DFT results

Formula & Symmetry & Method & net magnetization [μ_B/atom] \\
\hline
Ti5Sn3 & P63/mcm & r²SCAN & 0.00 \\